First-principles data

Crystal & Symmetry & Case & Functional & Result \\
\hline
trigonal LiTlP$_{2}$S$_{6}$ & P312 & (0001) surface & band alignment in G0W0 (on r²SCAN's bands) & E$_{vac}$ − E$_{VBM}$ at the G0W0 level 7.25 eV; G0W0 electron affinity of the most stable surface 5.64 eV \\
HgZn3S4 & I-42m & (110) surface & band alignment in G0W0 (on r²SCAN's bands) & E$_{vac}$ − E$_{VBM}$ at the G0W0 level 7.11 eV; G0W0 electron affinity of the most stable surface 4.44 eV \\
trigonal PbYBiO$_{6}$ & P312 & (0001) surface & G₀W₀@r²SCAN, with the vacuum from r²SCAN & E$_{vac}$ − E$_{VBM}$ at the G0W0 level 9.51 eV; G0W0 electron affinity 6.47 eV \\
InSbO4 & P21/c & (011) surface & band alignment in G0W0 (on r²SCAN's bands) & E$_{vac}$ − E$_{VBM}$ at the G0W0 level 9.27 eV; G0W0 electron affinity of the most stable surface 6.04 eV \\
tetragonal ZnInAlSe$_{4}$ & I$\bar{4}$ & (102) surface & band alignment in G0W0 (on r²SCAN's bands) & E$_{vac}$ − E$_{VBM}$ at the G0W0 level 7.48 eV; G0W0 electron affinity 4.56 eV \\
defect chalcopyrite ZnGa$_{2}$Se$_{4}$ & - & (102) surface & band alignment in G0W0 (on r²SCAN's bands) & E$_{vac}$ − E$_{VBM}$ at the G0W0 level 7.17 eV; G0W0 electron affinity 4.22 eV \\
PbTiO4 & P2/c & (010) surface & G₀W₀@r²SCAN, with the vacuum from r²SCAN & E$_{vac}$ − E$_{VBM}$ at the G0W0 level 7.85 eV; G0W0 electron affinity 4.95 eV \\
NbS2Br2 & P-1 & (001) surface & band alignment in G0W0 (on r²SCAN's bands) & E$_{vac}$ − E$_{VBM}$ at the G0W0 level 6.55 eV; G0W0 electron affinity of the most stable surface 3.78 eV \\
FeOCl-type ZrNI & - & (001) surface & band alignment in G0W0 (on r²SCAN's bands) & E$_{vac}$ − E$_{VBM}$ at the G0W0 level 7.14 eV; G0W0 electron affinity of the most stable surface 4.33 eV \\
orthorhombic NaInGeO$_{4}$ & Pnma & (010) surface & band alignment in G0W0 (on r²SCAN's bands) & E$_{vac}$ − E$_{VBM}$ at the G0W0 level 8.31 eV; G0W0 electron affinity of the most stable surface 3.38 eV \\
tetragonal NaAg$_{2}$TaS$_{4}$ & I$\bar{4}$2m & (001) surface & band alignment in G0W0 (on r²SCAN's bands) & E$_{vac}$ − E$_{VBM}$ at the G0W0 level 7.11 eV; G0W0 electron affinity 4.17 eV \\
trigonal GaAlWO$_{6}$ & P312 & (0001) surface & band alignment in G0W0 (on r²SCAN's bands) & E$_{vac}$ − E$_{VBM}$ at the G0W0 level 9.90 eV; G0W0 electron affinity of the most stable surface 6.12 eV \\
trigonal CdAs$_{2}$O$_{6}$ & P$\bar{3}$1m & (10$\bar{1}$1) surface & band alignment in G0W0 (on r²SCAN's bands) & E$_{vac}$ − E$_{VBM}$ at the G0W0 level 9.84 eV; G0W0 electron affinity of the most stable surface 4.94 eV \\
TlAl3P2S2 & I-4m2 & (001) surface & band alignment in G0W0 (on r²SCAN's bands) & E$_{vac}$ − E$_{VBM}$ at the G0W0 level 5.03 eV; G0W0 electron affinity 2.04 eV \\
TlBi2ReO8 & C2/m & (001) surface & G₀W₀@r²SCAN, with the vacuum from r²SCAN & E$_{vac}$ − E$_{VBM}$ at the G0W0 level 8.64 eV; G0W0 electron affinity 5.13 eV \\
trigonal HfW$_{2}$O$_{8}$ & P$\bar{3}$m1 & (0001) surface, against: GaAs & band alignment in G0W0 (on r²SCAN's bands) & E$_{vac}$ − E$_{VBM}$ at the G0W0 level 10.53 eV; G0W0 electron affinity 4.50 eV; G₀W₀ CBO vs. GaAs -0.34 eV; G0W0 valence band offset (hole barrier) from GaAs 4.80 eV; G0W0 limiting barrier height from GaAs -0.34 eV \\